{"compound": "alpha-quartz O2Si", "space_group": "P3221", "system": "As(Si)-C(Si) associate, charge 0, spin 1/2, about C1 symmetry, nucleus: O with 1 Si at 1.62 Å and 1 As at 1.73 Å, 1.73 Å from the atom with the most spin, the lower in isotropic coupling's size of 2 such", "method": "HSE", "remark": "this charge is never the stable one", "¹⁷O isotropic hyperfine coupling constant [MHz]": -19.4, "¹⁷O anisotropic HFCC A_aniso (A∥ = A_iso + 2A_aniso) [MHz]": -6.97, "¹⁷O NQCC [MHz]": -8.24, "EFG asymmetry parameter η": 0.32, "Voronoi spin population of the atom [electrons]": 0.036, "s-projected spin magnetization within the atom's PAW sphere [electrons]": 0.002}